{"compound": "bare TiN(100) versus amorphous Si3N4 with 4.3 NH2 and 4.3 NH per nm²", "system": "initial uptake of tricarbonyl(trimethylenemethane)ruthenium after the inhibitor trimethoxy(propyl)silane (100 Pa; a layer with a one-molecule gap in each cell wherever it stays), precursor at 10 Pa", "method": "transition-state theory on r²SCAN+rVV10 (no better than guessing on published processes)", "remark": "this method missed its lab check on sticking probabilities; first steps on ideal surfaces, not a film's selectivity; one patch of a glass that a learned potential made; the limits are for a further step that takes 1 s or no time; the slab has a lower form; this approach missed its lab check on selectivity", "lower-bound estimate of the decadic logarithm of the uptake-rate ratio of TiN(100) to Si₃N₄ at 150 °C": 9.8, "lower-bound estimate of the decadic logarithm of the uptake-rate ratio of TiN(100) to Si₃N₄ at 250 °C": 5.3, "lower-bound estimate of the decadic logarithm of the uptake-rate ratio of TiN(100) to Si₃N₄ at 350 °C": 2.3, "upper estimate of the log10 relative uptake rate, TiN (100) versus Si₃N₄, at 150 °C": 13.8, "upper estimate of the log10 relative uptake rate, TiN (100) versus Si₃N₄, at 250 °C": 13.8, "upper estimate of the log10 relative uptake rate, TiN (100) versus Si₃N₄, at 350 °C": 12.1}
{"compound": "corundum (alumina)", "system": "As atom occupying an O lattice site", "method": "r²SCAN with HSE06 band edges", "remark": "an unsure finite-size correction; the host's gap may be too narrow; this method missed its lab check", "E(+5/+3) - E_VBM [eV]": 2.70, "E_CBM - E(+5/+3) [eV]": 5.41, "E(+3/+1) - E_VBM [eV]": 3.49, "E_CBM - E(+3/+1) [eV]": 4.62}
{"compound": "the gas-phase dissociative ionization e⁻ + Sc(OMe)2 → Sc(OMe)⁺ + OCH3 + 2 e⁻", "method": "ωB97M-V//ωB97X-D3(BJ)", "remark": "not checked against measurements; unsure, as CCSD(T) disagrees", "thermochemical threshold E_th(0 K) [eV]": 10.60}
{"compound": "gas-phase reaction Ru(C2H5)Cp(CO) + SiF(OH)(OSiH3)2 → RuH(OSiF(OSiH3)2)(C2H5)Cp(CO)", "system": "second reactant: a molecular model of a silanol beside a fluoride; surface modeled: silica", "method": "PW6B95-D3(BJ)//ωB97X-D3(BJ)", "remark": "not checked against measurements; a species has a lower, rearranged form", "enthalpy of reaction at 298 K [kJ/mol]": 23.6}